First-principles data

According to DFT-r2SCAN, inverse spinel MgGa2O4 (space group Imma) has an electron band mass of 0.29 m_e.
According to r2SCAN+rVV10, In3I2Cl (space group Cmcm) has an electron band mass of 0.33 m_e.
According to DFT-r2SCAN, SrCdSnO4 (space group P2/m) has an electron band mass of 0.30 m_e.
At the r2SCAN+rVV10 level, Ge4As3P5 (space group Cm) shows an electron band mass of 0.44 m_e.
At the DFT-r2SCAN level, δ-yttrium sulfide shows an electron band mass of 0.82 m_e.
At the r2SCAN+rVV10 level, wurtz-stannite SnCdLi2S4 shows an electron band mass of 0.30 m_e.
According to r2SCAN+rVV10, Cd2RaAs2 (space group P-3m1) has an electron band mass of 0.07 m_e.
According to r2SCAN+D4, AgCuWSe4 (space group I222) has an electron band mass of 2.04 m_e.
According to DFT-r2SCAN, AlTlK2S4 (space group I-4) has an electron band mass of 0.69 m_e.
At the DFT-r2SCAN level, TaHfYO6 (space group Pc) shows an electron band mass of 3.29 m_e.
At the DFT-r2SCAN level, TaBa2SbO6 (space group R3) shows an electron band mass of 1.30 m_e.
At the DFT-r2SCAN level, Ga3ScO6 (space group R3) shows an electron band mass of 0.35 m_e.
According to DFT-r2SCAN, Ba2TiO6Te (space group R3m) has an electron band mass of 1.63 m_e.
According to DFT-r2SCAN, ZnSiAs2 (zinc silicon arsenide) (space group P-42c) has an electron band mass of 0.19 m_e.
According to DFT-r2SCAN, BaK2SbH (space group P4/mmm) has an electron band mass of 0.44 m_e.
At the r2SCAN+D4 level, HfNI (hafnium nitride iodide) (space group R-3m) shows an electron band mass of 0.95 m_e.
According to r2SCAN+rVV10, CaHfS3 (calcium hafnium sulfide) (space group Cmcm) has an electron band mass of 0.42 m_e.
At the r2SCAN+rVV10 level, double perovskite CuBiCs2Br6 shows an electron band mass of 0.29 m_e.
According to DFT-r2SCAN, Ga2MgN2 (space group P63/mmc) has an electron band mass of 0.47 m_e.
At the r2SCAN+D4 level, FeOCl-type zirconium nitride bromide shows an electron band mass of 0.53 m_e.
According to DFT-r2SCAN, SnCaI4 (space group Pmma) has an electron band mass of 0.24 m_e.
According to r2SCAN+rVV10, Sn2K3GeSb3 (space group P3m1) has an electron band mass of 0.15 m_e.
According to DFT-r2SCAN, In4SiO4 (space group I41/a) has an electron band mass of 0.39 m_e.
According to DFT-r2SCAN, half-Heusler MgLiSb (space group F-43m) has an electron band mass of 0.31 m_e.
At the DFT-r2SCAN level, Sr3ZnTa2O9 (strontium zinc tantalate) (space group P-3m1) shows an electron band mass of 0.87 m_e.
According to r2SCAN+rVV10, Cd5Te4Cl2 (space group P42/nmc) has an electron band mass of 0.14 m_e.
According to r2SCAN+rVV10, Ge2HBr·2H2O (space group Cm) has an electron band mass of 0.08 m_e.
According to DFT-r2SCAN, GaLaN2 (space group I-42d) has an electron band mass of 0.64 m_e.
At the DFT-r2SCAN level, NbSe2Cl2 (space group C2/m) shows an electron band mass of 0.57 m_e.
At the r2SCAN+rVV10 level, CoSBr (space group Pmmn) shows an electron band mass of 0.70 m_e.
At the r2SCAN+D4 level, BiOHS (space group P21) shows an electron band mass of 0.32 m_e.
At the r2SCAN+rVV10 level, BiI3-type vanadium(III) bromide shows an electron band mass of 10.23 m_e.